With HSE06 hybrid DFT, we obtain for the copper interstitial in m-hafnium dioxide (spin magnetic moments of 0 and 1 μB in charge states +3 and +2, respectively) (remark: such values missed their lab check) a lattice relaxation energy in charge state +3, starting from the relaxed structure of charge state +2 of 1.00 eV, a Huang–Rhys factor in charge state +3, starting from the geometry of charge state +2 of 20, an effective phonon energy at charge +3, +3/+2 configuration coordinate of 42 meV, a lattice relaxation energy in charge state +2, starting from the relaxed structure of charge state +3 of 1.11 eV, a Huang–Rhys factor in charge state +2, starting from the geometry of charge state +3 of 23 and an effective phonon energy at charge +2, +3/+2 configuration coordinate of 41 meV.

Calculations on an arsenic-on-gallium substitution in wurtzite gallium(III) nitride (spin magnetic moments of 0 and 1 μB in charge states +2 and +1, respectively) with HISS (remark: one charge is never the lowest (negative U); such values missed their lab check) yield a lattice relaxation energy in charge state +2, starting from the relaxed structure of charge state +1 of 1.93 eV, a Huang–Rhys factor in charge state +2, starting from the geometry of charge state +1 of 28, an effective phonon energy at charge +2, +2/+1 configuration coordinate of 67 meV, an effective phonon energy at charge +1, +2/+1 configuration coordinate of 41 meV and an emission FWHM at 0 K for hole capture in charge state +1 of 0.69 eV.

Calculations on an iridium-on-silicon substitution in beta-trisilicon tetranitride (spin magnetic moments of 1 and 2 μB in charge states 0 and -1, respectively) with DD-r2SCAN (remark: the spin is unsure; such values missed their lab check) yield a lattice relaxation energy in charge state 0, starting from the relaxed structure of charge state -1 of 0.77 eV, a Huang–Rhys factor in charge state 0, starting from the geometry of charge state -1 of 14, an effective phonon energy at charge 0, 0/-1 configuration coordinate of 44 meV, a lattice relaxation energy in charge state -1, starting from the relaxed structure of charge state 0 of 0.77 eV, a Huang–Rhys factor in charge state -1, starting from the geometry of charge state 0 of 15 and an effective phonon energy at charge -1, 0/-1 configuration coordinate of 42 meV.

With HISS, we obtain for a nickel-on-gallium substitution in monoclinic gallia (Ga sublattice position coordinated by 6 O atoms, mean separation 2.00 Å, total spin magnetization 0 μB (charge state +1), 1 μB (charge state 0)) (remark: such values missed their lab check) a lattice relaxation energy in charge state +1, starting from the relaxed structure of charge state 0 of 1.13 eV, a Huang–Rhys factor in charge state +1, starting from the geometry of charge state 0 of 22, an effective phonon energy at charge +1, +1/0 configuration coordinate of 47 meV, a lattice relaxation energy in charge state 0, starting from the relaxed structure of charge state +1 of 1.16 eV, a Huang–Rhys factor in charge state 0, starting from the geometry of charge state +1 of 24 and an effective phonon energy at charge 0, +1/0 configuration coordinate of 42 meV.

With r2SCAN meta-GGA, we obtain for Se on O's site in α-Al2O3 (R-3c) (net spin 1 μB at charge +3 and 0 μB at charge +2, in a metastable form at charge +3) (remark: one charge is never the lowest (negative U); such values missed their lab check) a lattice relaxation energy in charge state +3, starting from the relaxed structure of charge state +2 of 1.06 eV, a Huang–Rhys factor in charge state +3, starting from the geometry of charge state +2 of 22, an effective phonon energy at charge +3, +3/+2 configuration coordinate of 36 meV, a lattice relaxation energy in charge state +2, starting from the relaxed structure of charge state +3 of 1.36 eV, a Huang–Rhys factor in charge state +2, starting from the geometry of charge state +3 of 28 and an effective phonon energy at charge +2, +3/+2 configuration coordinate of 40 meV.

Calculations on a complex of a tin-on-indium substitution and an oxygen monovacancy in InGaZnO4 (indium gallium zinc oxide) (P2/m) (cation-ordered cell, In site with 6 O neighbours (mean In–O 2.19 Å), O site with 1 Ga + 3 In neighbours (mean 2.15 Å), total moment 0 μB at q = +3 and 1 μB at q = +2, metastable configuration at q = +2) with HSE06 hybrid DFT (remark: one charge is never the lowest (negative U); the pair isn't bound at some charges; such values missed their lab check) yield a lattice relaxation energy in charge state +3, starting from the relaxed structure of charge state +2 of 1.10 eV.

Calculations on an osmium-on-zirconium substitution in monoclinic zirconium oxide (P2_1/c) (spin magnetic moments of 1 and 0 μB in charge states -1 and -2, respectively) with HSE06 hybrid DFT (remark: such values missed their lab check) yield a lattice relaxation energy in charge state -1, starting from the relaxed structure of charge state -2 of 1.13 eV, a Huang–Rhys factor in charge state -1, starting from the geometry of charge state -2 of 35, an effective phonon energy at charge -1, -1/-2 configuration coordinate of 27 meV, a lattice relaxation energy in charge state -2, starting from the relaxed structure of charge state -1 of 0.97 eV, a Huang–Rhys factor in charge state -2, starting from the geometry of charge state -1 of 34 and an effective phonon energy at charge -2, -1/-2 configuration coordinate of 23 meV.

With HISS, we obtain for the iridium interstitial in alpha-quartz silicon dioxide (spin state with total moment 0 μB for defect charge +3 and 1 μB for defect charge +2, metastable form of the defect at charge +2) (remark: a lower electronic state was found; an unsure charge correction; such values missed their lab check) a lattice relaxation energy in charge state +3, starting from the relaxed structure of charge state +2 of 1.77 eV, a Huang–Rhys factor in charge state +3, starting from the geometry of charge state +2 of 76, an effective phonon energy at charge +3, +3/+2 configuration coordinate of 20 meV, a lattice relaxation energy in charge state +2, starting from the relaxed structure of charge state +3 of 1.81 eV, a Huang–Rhys factor in charge state +2, starting from the geometry of charge state +3 of 99 and an effective phonon energy at charge +2, +3/+2 configuration coordinate of 15 meV.

With r2SCAN meta-GGA, we obtain for a copper-on-silicon substitution in 4H-carborundum (Si(h) site, total magnetization 2 μ_B (q = -1) and 1 μ_B (q = -2)) (remark: such values missed their lab check) a lattice relaxation energy in charge state -1, starting from the relaxed structure of charge state -2 of 0.25 eV, a Huang–Rhys factor in charge state -1, starting from the geometry of charge state -2 of 3.8, an effective phonon energy at charge -1, -1/-2 configuration coordinate of 51 meV, a lattice relaxation energy in charge state -2, starting from the relaxed structure of charge state -1 of 0.25 eV, a Huang–Rhys factor in charge state -2, starting from the geometry of charge state -1 of 3.8 and an effective phonon energy at charge -2, -1/-2 configuration coordinate of 52 meV.

Calculations on an oxygen monovacancy in hafnon (hafnium orthosilicate) (spin magnetic moments of 0 and 1 μB in charge states 0 and -1, respectively) with DD-r2SCAN (remark: one charge is never the lowest (negative U); such values missed their lab check) yield a lattice relaxation energy in charge state 0, starting from the relaxed structure of charge state -1 of 1.76 eV, a Huang–Rhys factor in charge state 0, starting from the geometry of charge state -1 of 72, an effective phonon energy at charge 0, 0/-1 configuration coordinate of 21 meV, a lattice relaxation energy in charge state -1, starting from the relaxed structure of charge state 0 of 0.99 eV, a Huang–Rhys factor in charge state -1, starting from the geometry of charge state 0 of 42 and an effective phonon energy at charge -1, 0/-1 configuration coordinate of 18 meV.

Calculations on an oxygen monovacancy in hexagonal lanthanum(III) oxide (4-fold La-coordinated O site, mean distance 2.39 Å, total magnetic moment 1 μB for q = -1 and 2 μB for q = -2, metastable configuration for q = -1) with DD-r2SCAN (remark: one charge is never the lowest (negative U); the spin is unsure; such values missed their lab check) yield a lattice relaxation energy in charge state -1, starting from the relaxed structure of charge state -2 of 0.81 eV, a Huang–Rhys factor in charge state -1, starting from the geometry of charge state -2 of 25, an effective phonon energy at charge -1, -1/-2 configuration coordinate of 24 meV, a lattice relaxation energy in charge state -2, starting from the relaxed structure of charge state -1 of 0.78 eV, a Huang–Rhys factor in charge state -2, starting from the geometry of charge state -1 of 25 and an effective phonon energy at charge -2, -1/-2 configuration coordinate of 23 meV.

With r2SCAN meta-GGA, we obtain for a monovacancy in diamond (carbon) (spin magnetic moments of 0 and 1 μB in charge states +2 and +1, respectively) (remark: one charge would lose its carrier to a band; such values missed their lab check) a lattice relaxation energy in charge state +2, starting from the relaxed structure of charge state +1 of 0.11 eV, a Huang–Rhys factor in charge state +2, starting from the geometry of charge state +1 of 1.1, an effective phonon energy at charge +2, +2/+1 configuration coordinate of 95 meV, a lattice relaxation energy in charge state +1, starting from the relaxed structure of charge state +2 of 0.11 eV, a Huang–Rhys factor in charge state +1, starting from the geometry of charge state +2 of 1.1 and an effective phonon energy at charge +1, +2/+1 configuration coordinate of 95 meV.

Calculations on In on Si's site next to a vacancy of Si in diamond cubic Si (Fd-3m) (net spin 2 μB at charge -1 and 1 μB at charge -2) with r2SCAN meta-GGA (remark: it has rearranged away from the named sites; the spin is unsure; one charge would lose its carrier to a band; such values missed their lab check) yield a lattice relaxation energy in charge state -1, starting from the relaxed structure of charge state -2 of 0.02 eV, a Huang–Rhys factor in charge state -1, starting from the geometry of charge state -2 of 0.85, an effective phonon energy at charge -1, -1/-2 configuration coordinate of 29 meV, a lattice relaxation energy in charge state -2, starting from the relaxed structure of charge state -1 of 0.02 eV, a Huang–Rhys factor in charge state -2, starting from the geometry of charge state -1 of 0.82 and an effective phonon energy at charge -2, -1/-2 configuration coordinate of 28 meV.

Calculations on arsenic on the indium site in CuAu-I ordered InGaAs2 (spin magnetic moments of 0 and 1 μB in charge states +2 and +1, respectively) with DD-r2SCAN (remark: such values missed their lab check) yield a lattice relaxation energy in charge state +2, starting from the relaxed structure of charge state +1 of 0.17 eV, a Huang–Rhys factor in charge state +2, starting from the geometry of charge state +1 of 9.7, an effective phonon energy at charge +2, +2/+1 configuration coordinate of 16 meV, a lattice relaxation energy in charge state +1, starting from the relaxed structure of charge state +2 of 0.18 eV, a Huang–Rhys factor in charge state +1, starting from the geometry of charge state +2 of 10 and an effective phonon energy at charge +1, +2/+1 configuration coordinate of 17 meV.